formula  symmetry  functional  remark  energy of mixing from Sc3CuS3Se2 and Sc3CuS3Te2 in the P-62m structure [meV/atom]
Cu1 S3 Sc3 Se1 Te1  P6̄  LDA  doubtful: it includes the strain energy of another functional's geometry  -3.866